Computed values

Formula & Symmetry & Method & Result \\
\hline
CuIr₃Mg₄ & I4/mmm & r²SCAN & calculated band-gap energy 0.0 eV \\
Al₂Co₃Si₃O₁₂ garnet & - & r2SCAN+U & total magnetic moment per atom 0.0 Bohr magnetons per atom \\
AlGaCaSe₄ & P4/nbm & r2SCAN+rVV10 & mn* parallel to the (001) plane 0.42 mₑ; electron effective mass me* along the c direction 0.31 mₑ \\
SrPd4As2 & Cmmm & r²SCAN & number of 4d electrons per palladium atom in filled states 9.3; mean energy of the filled palladium 4d states measured from the Fermi level -2.90 eV; number of 4s electrons per arsenic atom in filled states 1.6; mean energy of the filled arsenic 4s states measured from the Fermi level -11.76 eV; number of 4p electrons per arsenic atom in filled states 3.7; mean energy of the filled arsenic 4p states measured from the Fermi level -4.06 eV \\
Sr2Au6Si & Fm-3m & r²SCAN & ρ 11.8 g/cm3 \\
Sn₂PrLi & Cmcm & r²SCAN & volume-normalised absorption cross-section of a small spherical particle in water over 400–700 nm 14 μm²/μm³; volume-normalised absorption cross-section of a small spherical particle in water over 700–1350 nm 4.9 μm²/μm³ \\
ZrRbCsF₆ & P3̄1c & HSE & calculated smallest valence-to-conduction band separation at the same k-point 8.79 eV; calculated Eg (with SOC) 8.78 eV \\
Hf2Cu2Zn & P4/mbm & r²SCAN & Cu quadrupolar coupling constant CQ (absolute value) 11.6 MHz; max. NQR freq. (Cu) 5.87 MHz; Vzz(Zn) 4.77 ×10²¹ V/m²; η of the EFG at Zn 0.00; Zn quadrupolar coupling constant CQ (absolute value) 14.1 MHz; max. NQR freq. (Zn) 4.22 MHz \\
Au₂CoSc₅ & Pbam & r²SCAN & DOS at the Fermi level (SOC included) 0.63 per eV per atom \\
CaIrPN & P4/nmm & r²SCAN & ρλ figure of merit along the worst transport axis 61.5 ×10⁻¹⁶ Ω m² \\
BaS₂ & Immm & r2SCAN+rVV10 & conduction-band effective mass 0.39 mₑ \\
Pt₄IrU & F4̄3m & r²SCAN & number of 5d electrons per platinum atom in filled states 8.8; mean energy of the filled platinum 5d states measured from the Fermi level -3.74 eV \\